DFT results

We ran r²SCAN+rVV10 with PBEsol's Born charges and ε∞ on perovskite SrTiO<sub>3</sub> with 1 Ti replaced by Zr in a supercell of 4 formula units (single-domain (001) film strained to match SrVO<sub>3</sub>, space group P4, pseudocubic frame with a ≤ b, at 0 K and constant strain) (remark: this method missed its lab check; for one orientation of the dopants; the cell is polar, so this may be a frozen ferroelectric's response; omits the quantum motion that keeps real SrTiO3 non-polar) and found that its average total (electronic + ionic) dielectric constant is 52.5, its static ε<sub>r</sub> perpendicular to the film surface is 41.5, its total (electronic + ionic) dielectric constant along a is 58.0, its zero-frequency dielectric constant for E ∥ b is 58.0 and its total (ionic + electronic) dielectric constant in the c direction is 41.5.
We ran PBEsol on tetragonal (P42/nmc) HfO<sub>2</sub>:Nd with Nd at a cation-site fraction of 18.8% and compensating V_O at an O-site fraction of 4.69% (stress-free, Hf<sub>26</sub>Nd<sub>6</sub>O<sub>61</sub> SQS supercell, one configuration) (remark: the same calculation in r2SCAN+rVV10 missed its lab check; the tetragonal cell is distorted, and is tetragonal only on average; nearer to cubic than to tetragonal) and found that its average clamped static dielectric constant is 31.7, its lowest principal low-frequency permittivity at constant strain, electronic plus ionic is 27.4, its ε<sub>2</sub>^S (static, ε<sub>1</sub>^S ≤ ε<sub>2</sub>^S ≤ ε<sub>3</sub>^S, principal values) is 31.2 and its largest eigenvalue of the static dielectric tensor at fixed strain is 36.7.
When perovskite SrTiO3 with 1 Cd for Sr in 8 formula units (stress-free, space group C2, pseudocubic axes a ≤ b ≤ c, single domain at 0 K and fixed strain) is calculated with r²SCAN+rVV10 with PBEsol's Born charges and ε∞ (remark: this method missed its lab check; a very soft mode makes the permittivity uncertain along one axis; functionals disagree on whether it's polar; the cell is polar, so this may be a frozen ferroelectric's response; omits the quantum motion that keeps real SrTiO3 non-polar), the average total (electronic + ionic) dielectric constant is 387, the total (electronic + ionic) dielectric constant along a is 268, the zero-frequency dielectric constant for E ∥ b is 268 and the total (ionic + electronic) dielectric constant in the c direction is 630.
We ran LDA on perovskite SrHfO<sub>3</sub> with 1 Hf replaced by Si in a supercell of 8 formula units (R-3, relaxed at zero stress, pseudocubic axes a ≤ b ≤ c, monodomain, mechanically clamped response at 0 K) (remark: the same calculation in r2SCAN+rVV10 missed its lab check) and found that its average total (electronic + ionic) dielectric constant is 36.3, its total (electronic + ionic) dielectric constant along a is 36.3, its zero-frequency dielectric constant for E ∥ b is 36.3 and its total (ionic + electronic) dielectric constant in the c direction is 36.3.
When silicon-doped tetragonal-phase HfO<sub>2</sub> (P42/nmc), doping level 6.25% of cation sites (-3% biaxial strain relative to the polar phase's (001) plane, lowest-energy orientation for this phase, one Hf<sub>30</sub>Si<sub>2</sub>O<sub>64</sub> SQS cell) is calculated with PBEsol (remark: the same calculation in r2SCAN+rVV10 missed its lab check; the tetragonal cell is distorted, and is tetragonal only on average), the average clamped static dielectric constant is 26.3, the zero-frequency relative permittivity along the film normal at constant strain, with the tetrad axis parallel to the normal is 20.4, the lowest principal low-frequency permittivity at constant strain, electronic plus ionic is 19.1, the ε<sub>2</sub>^S (static, ε<sub>1</sub>^S ≤ ε<sub>2</sub>^S ≤ ε<sub>3</sub>^S, principal values) is 25.8 and the largest eigenvalue of the static dielectric tensor at fixed strain is 34.0.
We ran PBEsol on Zn-doped rutile TiO<sub>2</sub> with 1 Zn replacing Ti and 1 O vacancy per 8 formula units (lowest-energy ordering found, stress-free Cm structure, ideal rutile setting with a ≤ b, clamped single-domain response at 0 K) (remark: the same calculation in r2SCAN+rVV10 missed its lab check; the cell is polar, so this may be a frozen ferroelectric's response; undoped rutile TiO2 comes out much too soft) and found that its average total (electronic + ionic) dielectric constant is 82.1, its total (electronic + ionic) dielectric constant along a is 69.1, its zero-frequency dielectric constant for E ∥ b is 69.1 and its total (ionic + electronic) dielectric constant in the c direction is 108.
When Sr-doped m-ZrO<sub>2</sub> (P21/c), 3.12 cat% Sr, with 1.56% compensating O vacancies (+1% biaxial strain relative to the polar phase's (001) plane, lowest-energy orientation for this phase, one Zr<sub>31</sub>SrO<sub>63</sub> SQS cell) is calculated with r²SCAN+rVV10 (remark: not checked against measurements), the average clamped static dielectric constant is 20.6, the zero-frequency out-of-plane permittivity, strain-clamped, with the long axis along the film normal and an in-plane twofold axis is 17.1, the mean optical dielectric constant is 4.86, the lowest principal low-frequency permittivity at constant strain, electronic plus ionic is 16.8, the ε<sub>2</sub>^S (static, ε<sub>1</sub>^S ≤ ε<sub>2</sub>^S ≤ ε<sub>3</sub>^S, principal values) is 22.3 and the largest eigenvalue of the static dielectric tensor at fixed strain is 22.7.
When O-deficient t-Hf<sub>0.75</sub>Zr<sub>0.25</sub>O<sub>2</sub> (P42/nmc) with 4.69% of O sites vacant and uncompensated (stress-free, Hf<sub>24</sub>Zr<sub>8</sub>O<sub>61</sub> SQS supercell, one configuration) is calculated with LDA (remark: the same calculation in r2SCAN+rVV10 missed its lab check; functionals disagree widely), the average clamped static dielectric constant is 55.3, the lowest principal low-frequency permittivity at constant strain, electronic plus ionic is 19.2, the ε<sub>2</sub>^S (static, ε<sub>1</sub>^S ≤ ε<sub>2</sub>^S ≤ ε<sub>3</sub>^S, principal values) is 68.7 and the largest eigenvalue of the static dielectric tensor at fixed strain is 78.0.
When O-deficient orthorhombic Pca2_1 ZrO<sub>2</sub> with uncompensated vacancies on 1.56% of the O sites ((001) film under 0% biaxial epitaxial strain, Zr<sub>32</sub>O<sub>63</sub> cell) is calculated with PBEsol (remark: not checked against measurements), the average clamped static dielectric constant is 26.3, the film k value (static, out-of-plane, fixed strain) is 27.4, the mean optical dielectric constant is 5.79, the static relative permittivity ε<sub>r</sub> along the long axis a at constant strain is 22.8, the clamped static relative permittivity along b is 28.7 and the κ along the polar axis c (static, fixed strain) is 27.4.
When Ti-doped polar orthorhombic HfO<sub>2</sub> (Pca2₁) with Ti on 6.25% of cation sites ((001) epitaxial film, 0% biaxial strain, alloy modeled by one Hf<sub>30</sub>Ti<sub>2</sub>O<sub>64</sub> SQS) is calculated with r²SCAN+rVV10 (remark: not checked against measurements), the average clamped static dielectric constant is 23.0, the film k value (static, out-of-plane, fixed strain) is 23.6, the mean optical dielectric constant is 4.87, the static relative permittivity ε<sub>r</sub> along the long axis a at constant strain is 20.3, the clamped static relative permittivity along b is 25.3 and the κ along the polar axis c (static, fixed strain) is 23.6.
We ran r2SCAN on aluminum- and fluorine-doped tetragonal HfO<sub>2</sub> (space group P42/nmc) with Al on 12.5% of the cation sites and F on 6.25% of the anion sites (stress-free, Hf<sub>28</sub>Al<sub>4</sub>O<sub>60</sub>F<sub>4</sub> SQS supercell, one configuration) (remark: the same calculation in r2SCAN+rVV10 missed its lab check; the tetragonal cell is distorted, and is tetragonal only on average; the cell is held, and may deform if free; functionals disagree widely) and found that its average clamped static dielectric constant is 29.7, its lowest principal low-frequency permittivity at constant strain, electronic plus ionic is 17.9, its ε<sub>2</sub>^S (static, ε<sub>1</sub>^S ≤ ε<sub>2</sub>^S ≤ ε<sub>3</sub>^S, principal values) is 33.1 and its largest eigenvalue of the static dielectric tensor at fixed strain is 38.1.
When polar orthorhombic (Pca21) ZrO2 with Ni on 6.25% of the cation sites and compensating vacancies on 3.12% of the O sites (stress-free, one quasi-random Zr30Ni2O62 cell) is calculated with LDA (remark: the gap is narrow, which makes responses unsure), the average clamped static dielectric constant is 27.6, the static relative permittivity ε<sub>r</sub> along the long axis a at constant strain is 21.3, the clamped static relative permittivity along b is 26.2 and the κ along the polar axis c (static, fixed strain) is 35.3.
We ran LDA on tetragonal (P42/nmc) Hf<sub>0.5</sub>Zr<sub>0.5</sub>O<sub>2</sub>:Al with Al at a cation-site fraction of 12.5% and compensating V_O at an O-site fraction of 3.12% (stress-free, Hf<sub>14</sub>Zr<sub>14</sub>Al<sub>4</sub>O<sub>62</sub> SQS supercell, one configuration) (remark: the same calculation in r2SCAN+rVV10 missed its lab check; the tetragonal cell is distorted, and is tetragonal only on average) and found that its average clamped static dielectric constant is 24.3, its lowest principal low-frequency permittivity at constant strain, electronic plus ionic is 20.8, its ε<sub>2</sub>^S (static, ε<sub>1</sub>^S ≤ ε<sub>2</sub>^S ≤ ε<sub>3</sub>^S, principal values) is 24.4 and its largest eigenvalue of the static dielectric tensor at fixed strain is 27.7.
When tetragonal (P42/nmc) HfO2 with Pb on 9.38% of the cation sites and compensating vacancies on 4.69% of the O sites (stress-free, one quasi-random Hf29Pb3O61 cell) is calculated with LDA (remark: the same calculation in r2SCAN+rVV10 missed its lab check; the tetragonal cell is distorted, and is tetragonal only on average), the average clamped static dielectric constant is 28.5, the lowest principal low-frequency permittivity at constant strain, electronic plus ionic is 23.8, the ε<sub>2</sub>^S (static, ε<sub>1</sub>^S ≤ ε<sub>2</sub>^S ≤ ε<sub>3</sub>^S, principal values) is 28.5 and the largest eigenvalue of the static dielectric tensor at fixed strain is 33.2.
We ran r²SCAN+rVV10 on tetragonal (P42/nmc) Hf0.5Zr0.5O2 with Ca on 3.12% of the cation sites and compensating vacancies on 1.56% of the O sites (clamped to the polar phase's (001) plane at -1% biaxial strain, in its own lowest orientation, one quasi-random Zr16Hf15CaO63 cell) (remark: this method missed its lab check) and found that its average clamped static dielectric constant is 48.2, its out-of-plane static permittivity at fixed strain, fourfold axis in plane is 65.1, its lowest principal low-frequency permittivity at constant strain, electronic plus ionic is 19.0, its ε<sub>2</sub>^S (static, ε<sub>1</sub>^S ≤ ε<sub>2</sub>^S ≤ ε<sub>3</sub>^S, principal values) is 60.0 and its largest eigenvalue of the static dielectric tensor at fixed strain is 65.5.
When tetragonal (P42/nmc) Hf0.5Zr0.5O2 with Cd on 9.38% of the cation sites and compensating vacancies on 4.69% of the O sites (stress-free, one quasi-random Zr15Hf14Cd3O61 cell) is calculated with r²SCAN+rVV10 (remark: this method missed its lab check; the tetragonal cell is distorted, and is tetragonal only on average; the cell is held, and may deform if free), the average clamped static dielectric constant is 36.2, the lowest principal low-frequency permittivity at constant strain, electronic plus ionic is 24.2, the ε<sub>2</sub>^S (static, ε<sub>1</sub>^S ≤ ε<sub>2</sub>^S ≤ ε<sub>3</sub>^S, principal values) is 32.0 and the largest eigenvalue of the static dielectric tensor at fixed strain is 52.6.
We ran r2SCAN on HfO<sub>2</sub>:Sr (Pca2₁, 9.38% cation-site substitution, 4.69% of O sites vacant for charge balance) (stress-free, Hf<sub>29</sub>Sr<sub>3</sub>O<sub>61</sub> SQS supercell, one configuration) (remark: the polar phase is strongly distorted) and found that its average clamped static dielectric constant is 26.6, its static relative permittivity ε<sub>r</sub> along the long axis a at constant strain is 21.4, its clamped static relative permittivity along b is 26.4 and its κ along the polar axis c (static, fixed strain) is 31.9.
We ran LDA on rutile TiO<sub>2</sub> with 1 Ti replaced by Ga and 1 by Ta in a supercell of 8 formula units (lowest-energy ordering found, stress-free Cm structure, ideal rutile setting with a ≤ b, clamped single-domain response at 0 K) (remark: the same calculation in r2SCAN+rVV10 missed its lab check; the cell is polar, so this may be a frozen ferroelectric's response; undoped rutile TiO2 comes out much too soft) and found that its average total (electronic + ionic) dielectric constant is 121, its total (electronic + ionic) dielectric constant along a is 131, its zero-frequency dielectric constant for E ∥ b is 131 and its total (ionic + electronic) dielectric constant in the c direction is 101.
When a (001) superlattice of rutile TiO2 and HfO2 (1 and 3 cation planes in turn, stress-free, space group Cmmm, the ideal rutile cell's axes a ≤ b, single domain at 0 K and fixed strain) is calculated with r²SCAN+rVV10 with PBEsol's Born charges and ε∞ (remark: this method missed its lab check; undoped rutile TiO2 comes out much too soft), the average total (electronic + ionic) dielectric constant is 46.0, the out-of-plane ε<sub>s</sub> is 53.4, the total (electronic + ionic) dielectric constant along a is 42.3, the zero-frequency dielectric constant for E ∥ b is 42.3 and the total (ionic + electronic) dielectric constant in the c direction is 53.4.
We ran HSE06 on t-Hf<sub>0.5</sub>Zr<sub>0.5</sub>O<sub>2</sub> (space group P42/nmc) co-doped with 6.25% Al and 6.25% Ga on cation sites plus 3.12% compensating V_O per O site (stress-free, Hf<sub>14</sub>Zr<sub>14</sub>Al<sub>2</sub>Ga<sub>2</sub>O<sub>62</sub> SQS supercell, one configuration) (remark: the same calculation in r2SCAN+rVV10 missed its lab check; the tetragonal cell is distorted, and is tetragonal only on average) and found that its average clamped static dielectric constant is 28.1, its lowest principal low-frequency permittivity at constant strain, electronic plus ionic is 18.5, its ε<sub>2</sub>^S (static, ε<sub>1</sub>^S ≤ ε<sub>2</sub>^S ≤ ε<sub>3</sub>^S, principal values) is 27.6 and its largest eigenvalue of the static dielectric tensor at fixed strain is 38.3.
When P21/c-phase ZrO<sub>2</sub> with 6.25% of cation sites La, 6.25% of cation sites Ga and 3.12% of O sites vacant to compensate charge (stress-free, Zr<sub>28</sub>La<sub>2</sub>Ga<sub>2</sub>O<sub>62</sub> SQS supercell, one configuration) is calculated with r2SCAN, the average clamped static dielectric constant is 22.1, the lowest principal low-frequency permittivity at constant strain, electronic plus ionic is 18.6, the ε<sub>2</sub>^S (static, ε<sub>1</sub>^S ≤ ε<sub>2</sub>^S ≤ ε<sub>3</sub>^S, principal values) is 22.4 and the largest eigenvalue of the static dielectric tensor at fixed strain is 25.3.
When a (110) superlattice of rutile TiO2 and HfO2 (1 and 1 cation planes in turn, stress-free, space group Pm, the ideal rutile cell's axes a ≤ b, single domain at 0 K and fixed strain) is calculated with LDA (remark: the same calculation in r2SCAN+rVV10 missed its lab check; the cell is polar, so this may be a frozen ferroelectric's response; undoped rutile TiO2 comes out much too soft), the average total (electronic + ionic) dielectric constant is 64.1, the out-of-plane ε<sub>s</sub> is 44.8, the total (electronic + ionic) dielectric constant along a is 37.8, the zero-frequency dielectric constant for E ∥ b is 37.8 and the total (ionic + electronic) dielectric constant in the c direction is 117.
When t-Hf<sub>0.5</sub>Zr<sub>0.5</sub>O<sub>2</sub> (P42/nmc) (-1% biaxial strain relative to the polar phase's (011) plane, lowest-energy orientation for this phase, one Hf<sub>16</sub>Zr<sub>16</sub>O<sub>64</sub> SQS cell) is calculated with r2SCAN (remark: the same calculation in r2SCAN+rVV10 missed its lab check; functionals disagree widely), the average clamped static dielectric constant is 178.9, the out-of-plane static permittivity at fixed strain, fourfold axis in plane is 459.7, the lowest principal low-frequency permittivity at constant strain, electronic plus ionic is 17.5, the ε<sub>2</sub>^S (static, ε<sub>1</sub>^S ≤ ε<sub>2</sub>^S ≤ ε<sub>3</sub>^S, principal values) is 59.4 and the largest eigenvalue of the static dielectric tensor at fixed strain is 459.7.
We ran HSE06 on monoclinic ZrO<sub>2</sub> (P21/c) alloyed with Y and Nb at 6.25% and 6.25% of the metal sites, respectively (stress-free, Zr<sub>28</sub>Y<sub>2</sub>Nb<sub>2</sub>O<sub>64</sub> SQS supercell, one configuration) and found that its average clamped static dielectric constant is 20.2, its lowest principal low-frequency permittivity at constant strain, electronic plus ionic is 16.6, its ε<sub>2</sub>^S (static, ε<sub>1</sub>^S ≤ ε<sub>2</sub>^S ≤ ε<sub>3</sub>^S, principal values) is 21.1 and its largest eigenvalue of the static dielectric tensor at fixed strain is 22.8.
We ran PBEsol on Al-doped anatase TiO<sub>2</sub> with 4 Al substituting for Ti and 2 oxygen vacancies per 12 formula units (most stable configuration found, cell and ions fully relaxed, C2/c symmetry, ideal anatase axes (a ≤ b), single-domain response at fixed strain, T = 0 K) (remark: the same calculation in r2SCAN+rVV10 missed its lab check) and found that its average total (electronic + ionic) dielectric constant is 17.5, its total (electronic + ionic) dielectric constant along a is 16.4, its zero-frequency dielectric constant for E ∥ b is 19.8 and its total (ionic + electronic) dielectric constant in the c direction is 16.5.
When tetragonal (P42/nmc) ZrO2 with Gd on 6.25% of the cation sites and compensating vacancies on 1.56% of the O sites (clamped to the polar phase's (001) plane at +2% biaxial strain, in its own lowest orientation, one quasi-random Zr30Gd2O63 cell) is calculated with r²SCAN+rVV10 (remark: this method missed its lab check; the tetragonal cell is distorted, and is tetragonal only on average; functionals disagree widely), the average clamped static dielectric constant is 37.4, the out-of-plane static permittivity at fixed strain, fourfold axis in plane is 34.1, the lowest principal low-frequency permittivity at constant strain, electronic plus ionic is 18.6, the ε<sub>2</sub>^S (static, ε<sub>1</sub>^S ≤ ε<sub>2</sub>^S ≤ ε<sub>3</sub>^S, principal values) is 32.1 and the largest eigenvalue of the static dielectric tensor at fixed strain is 61.5.
We ran r²SCAN+rVV10 with PBEsol's Born charges and ε∞ on perovskite CaZrO3 ((111) film at 0% biaxial strain, space group P21/c, pseudocubic axes a ≤ b ≤ c, single domain at 0 K and fixed strain) (remark: not checked against measurements) and found that its average total (electronic + ionic) dielectric constant is 38.9, its static ε<sub>r</sub> perpendicular to the film surface is 38.8, its total (electronic + ionic) dielectric constant along a is 53.4, its zero-frequency dielectric constant for E ∥ b is 31.7 and its total (ionic + electronic) dielectric constant in the c direction is 31.7.
When t-phase (P42/nmc) ZrO<sub>2</sub> with 12.5% Ge substitution on the cation sublattice in a clustered, adjacent-site configuration (σ = 0, Zr<sub>28</sub>Ge<sub>4</sub>O<sub>64</sub> supercell) is calculated with LDA (remark: the same calculation in r2SCAN+rVV10 missed its lab check), the average clamped static dielectric constant is 34.3, the lowest principal low-frequency permittivity at constant strain, electronic plus ionic is 20.4, the ε<sub>2</sub>^S (static, ε<sub>1</sub>^S ≤ ε<sub>2</sub>^S ≤ ε<sub>3</sub>^S, principal values) is 39.4 and the largest eigenvalue of the static dielectric tensor at fixed strain is 43.0.
When perovskite BaTiO<sub>3</sub> with 2 Al substituting for Ti and 1 O vacancy per 8 formula units (lowest arrangement found, stress-free, space group P4mm, pseudocubic axes a ≤ b ≤ c, single domain at 0 K and fixed strain) is calculated with PBEsol (remark: the same calculation in r2SCAN+rVV10 missed its lab check; the cell is polar, so this may be a frozen ferroelectric's response), the average total (electronic + ionic) dielectric constant is 96.9, the total (electronic + ionic) dielectric constant along a is 132, the zero-frequency dielectric constant for E ∥ b is 132 and the total (ionic + electronic) dielectric constant in the c direction is 26.0.
When tetragonal (P42/nmc) Hf<sub>0.25</sub>Zr<sub>0.75</sub>O<sub>2</sub>:Gd with Gd at a cation-site fraction of 12.5% and compensating V_O at an O-site fraction of 3.12% (stress-free, Zr<sub>21</sub>Hf<sub>7</sub>Gd<sub>4</sub>O<sub>62</sub> SQS supercell, one configuration) is calculated with HSE06 (remark: the same calculation in r2SCAN+rVV10 missed its lab check; the tetragonal cell is distorted, and is tetragonal only on average), the average clamped static dielectric constant is 36.1, the lowest principal low-frequency permittivity at constant strain, electronic plus ionic is 27.8, the ε<sub>2</sub>^S (static, ε<sub>1</sub>^S ≤ ε<sub>2</sub>^S ≤ ε<sub>3</sub>^S, principal values) is 35.1 and the largest eigenvalue of the static dielectric tensor at fixed strain is 45.3.
When t-ZrO<sub>2</sub> (P42/nmc) (in-plane lattice fixed to the polar phase's (101) plane at -3% biaxial strain, most stable orientation of this phase) is calculated with LDA (remark: the same calculation in r2SCAN+rVV10 missed its lab check), the average clamped static dielectric constant is 32.0, the out-of-plane static permittivity at fixed strain, fourfold axis about 45° from the film normal is 34.1, the lowest principal low-frequency permittivity at constant strain, electronic plus ionic is 19.5, the ε<sub>2</sub>^S (static, ε<sub>1</sub>^S ≤ ε<sub>2</sub>^S ≤ ε<sub>3</sub>^S, principal values) is 33.9 and the largest eigenvalue of the static dielectric tensor at fixed strain is 42.6.
We ran r2SCAN on tetragonal (P42/nmc) Hf<sub>0.5</sub>Zr<sub>0.5</sub>O<sub>2</sub>:Sr with Sr at a cation-site fraction of 3.12% and compensating V_O at an O-site fraction of 1.56% (-1% biaxial strain relative to the polar phase's (111) plane, lowest-energy orientation for this phase, one Zr<sub>16</sub>Hf<sub>15</sub>SrO<sub>63</sub> SQS cell) (remark: the same calculation in r2SCAN+rVV10 missed its lab check; the tetragonal cell is distorted, and is tetragonal only on average) and found that its average clamped static dielectric constant is 36.6, its out-of-plane static permittivity at fixed strain, fourfold axis about 55° from the film normal is 32.1, its lowest principal low-frequency permittivity at constant strain, electronic plus ionic is 24.9, its ε<sub>2</sub>^S (static, ε<sub>1</sub>^S ≤ ε<sub>2</sub>^S ≤ ε<sub>3</sub>^S, principal values) is 34.9 and its largest eigenvalue of the static dielectric tensor at fixed strain is 49.9.